| crystal | system | theory | remark | result |
|---|---|---|---|---|
| the reaction RhH(CO)4* → Rh(CO)4* + H* on Rh(111) precovered with 9.9 H per nm² | 1.01 nm² cell | RPBE//rev-vdW-DF2 | an adsorbed state may be short-lived; it may split as it lands | activation energy (Ea) relative to the adsorbed reactant state 0.01 eV |
| reaction Ru(C6H6)(chd)* → Ru(C6H6)* + chd* on Ru(10-15) precovered with 5.9 NH per nm² | 1.69 nm² cell, chd: 1,3-cyclohexadiene | RPBE//rev-vdW-DF2 | the layer rearranges into a higher form than its reference, and a lower one may exist; the barrier may be far too high, as the path may not begin at the reactant's lowest pose; the search may have missed a lower arrangement of the layer; DFT didn't follow the whole path; the reactant is unbound in this method, so this means little | activation energy (Ea) relative to the adsorbed reactant state 1.36 eV |
| the reaction N2O* → NO* + N* on Ir(111) precovered with 2.5 Me-amd per nm² | 1.61 nm² cell, Me-amd: N,N'-dimethylacetamidinate | rev-vdW-DF2 | this method missed its lab check on clean surfaces' barriers; the barrier may be too high, as the path starts above the reactants' lowest state | activation energy (Ea) relative to the adsorbed reactant state 0.68 eV; reverse activation barrier from the separately adsorbed products 1.80 eV; saddle-point energy with respect to the gaseous reactant -0.38 eV |
| bond-breaking step HCOOH* → COOH* + H* on oxygen-precovered molybdenum (110), 6.2 O nm⁻² | 1.12 nm² cell | RPBE//rev-vdW-DF2 | the barrier may be too high, as the path starts above the reactants' lowest state; the layer rearranges into a higher form than its reference, and a lower one may exist | activation energy (Ea) relative to the adsorbed reactant state 0.35 eV |
| the reaction AlI3* → AlI2* + I* on Al/Ni-terminated NiAl(110) precovered with 1.2 iPr-dad per nm² | 1.64 nm² cell, iPr-dad: 1,4-diisopropyl-1,4-diazabutadiene | r²SCAN+rVV10//rev-vdW-DF2 | the same calculation in rev-vdW-DF2 missed its lab check on clean surfaces' barriers; an adsorbed state may be short-lived; an earlier saddle may be higher | activation energy (Ea) relative to the adsorbed reactant state 0.01 eV |
| the reaction Al(CH3CH(CH2)CH3)3Cl* → Al(CH3CH(CH2)CH3)2Cl* + CH3CH(CH2)CH3* on Al/Cu-terminated θ-CuAl2(101) | - | r²SCAN+rVV10//rev-vdW-DF2 | the same calculation in rev-vdW-DF2 missed its lab check | activation energy (Ea) relative to the adsorbed reactant state 0.17 eV |
| the reaction Si3H8* → SiH3SiH2SiH2* + H* on Si-terminated C54-TiSi2(111) precovered with 15.4 F per nm² | 1.36 nm² cell | RPBE//rev-vdW-DF2 | the surface itself rearranges; the layer rearranges into a lower form than its reference; an adsorbed state may be short-lived; it may split as it lands; the layer has a lower arrangement that the search missed; counts from the reactant's rearranged layer; may include a further rebuilding of the surface; the reactant is unbound in this method, so this means little | activation energy (Ea) relative to the adsorbed reactant state 2.26 eV |
| dissociation step *CHCHCHCHCH → *CHCHCH + *C2H2 on the (110) facet of CoSi2 terminated by both Co and Si | - | RPBE//rev-vdW-DF2 | - | activation energy (Ea) relative to the adsorbed reactant state 0.97 eV |